Ni2S in C2/c, No. 15 | r2SCAN | resistivity–mean free path product along the worst axis 28.1 ×10⁻¹⁶ Ω m²
YSc2Zr in Amm2 | r2SCAN | resistivity–mean free path product along the worst axis 34.0 ×10⁻¹⁶ Ω m²
LuAu3 in Pmmn, No. 59 | r2SCAN | resistivity–mean free path product along the worst axis 18.2 ×10⁻¹⁶ Ω m²
Sc3RuSi3 in C2/m, No. 12 | r2SCAN | resistivity–mean free path product along the worst axis 35.7 ×10⁻¹⁶ Ω m²
Ba2Pd2Ag in C2/c | r2SCAN | resistivity–mean free path product along the worst axis 54.4 ×10⁻¹⁶ Ω m²
Sr3Au4Bi2 in C2/m, No. 12 | r2SCAN+rVV10 | resistivity–mean free path product along the worst axis 459 ×10⁻¹⁶ Ω m²
Sc4BBi2 in I4/mmm, No. 139 | r2SCAN | resistivity–mean free path product along the worst axis 29.8 ×10⁻¹⁶ Ω m²
YIr3B4 in P63/m | r2SCAN | resistivity–mean free path product along the worst axis 60.5 ×10⁻¹⁶ Ω m²
La2Pd2Si in Immm, No. 71 | r2SCAN | resistivity–mean free path product along the worst axis 40.8 ×10⁻¹⁶ Ω m²
In3Se4 in C2/m, No. 12 | r2SCAN+rVV10 | resistivity–mean free path product along the worst axis 152 ×10⁻¹⁶ Ω m²
Ca2AuGeSi2 in Fmmm, No. 69 | r2SCAN | resistivity–mean free path product along the worst axis 105 ×10⁻¹⁶ Ω m²
Ca6MgZn5 in Cmmm, No. 65 | r2SCAN | resistivity–mean free path product along the worst axis 14.5 ×10⁻¹⁶ Ω m²
CaMg3Ag2 in P6/mmm, No. 191 | r2SCAN | resistivity–mean free path product along the worst axis 16.4 ×10⁻¹⁶ Ω m²
Ta5Ir4Pd in P4/mmm, No. 123 | r2SCAN | resistivity–mean free path product along the worst axis 12.9 ×10⁻¹⁶ Ω m²
Y6BiAs3S2 in C2/m, No. 12 | r2SCAN | resistivity–mean free path product along the worst axis 26.2 ×10⁻¹⁶ Ω m²
Y6Zn2Sb in Immm, No. 71 | r2SCAN | resistivity–mean free path product along the worst axis 68.6 ×10⁻¹⁶ Ω m²